Calculated properties

MoNBr [P-6m2]
functional: rVV10
cell volume per atom: 15.6 Å^3/atom

Al4Te2SeS [P3m1]
functional: PET-OMat-S+D3(BJ) (machine-learned potential)
ΔE_f: -0.48 eV/atom

TaMo [Cmmm]
functional: DFT (PBE)
softest optical mode frequency at q = 0 (negative if unstable): 165.8 cm-1

YAgCs2Cl6 [P4/mmm]
functional: DFT (PBEsol)
θ_D from the mean sound velocity: 179.9 K

V2TaCrC4 [C2/m], on the lattice of V2TaMoC4
functional: revPBE
density of states N(E) averaged over approximately E_F ± 0.2 eV: 0.418 states/eV per atom
spin polarization near E_F: -19.18 %
largest local spin magnetic moment μ_spin: 1.909 Bohr magnetons

AlPtRhFe [Pmmm]
functional: RPBE
net magnetization: 0.95 μB per atom

GaBAl4N6 [Cm]
functional: DFT-LDA
CBM effective mass: 0.37 m_0

CuAu2Co [C2/m], biaxial ε_∥ = -1%, (100) plane
functional: DFT (PBEsol)
maximum first-shell bond length around copper: 2.778 angstrom
out-of-plane strain ε_⊥ for the (100) orientation: 0.931 %